Computed values

According to r2SCAN+rVV10, the reaction O-H* + AlMe3 → O-AlMe2* + CH4 (AlMe3 = trimethylaluminium) at a full inhibitor layer of (dimethylamino)trimethylsilane (bound by SiMe3(NMe2) + H* → SiC3H9* + C2H7N; 2.8 per nm²), less one molecule per cell, on amorphous SiO2 with 4.1 OH/nm² (1.45 nm² cell) (remark: one patch of a glass that a learned potential made; the slab has a lower form) has a Bader partial charge on the reacting H atom in the transition-state structure of 0.56 e, a Bader partial charge on the reacting Al atom in the transition-state structure of 2.42 e and a Bader partial charge on the reacting C atom in the transition-state structure of -0.67 e.
At the r2SCAN+rVV10 level, the reaction O-H* + Sn(tBu)(NMe2)3 → O-Sn(tBu)(NMe2)2* + HNMe2 (first ligand exchange) on hydroxylated wurtzite ZnO(0001) surface with a bridging OH density of 5.6 nm⁻² (1.08 nm² cell) (remark: the polar slab has an unscreened field) shows a q_Bader of the reacting H atom at the TS of 0.55 e, a q_Bader of the reacting Sn atom at the TS of 2.14 e and a q_Bader of the reacting N atom at the TS of -1.20 e.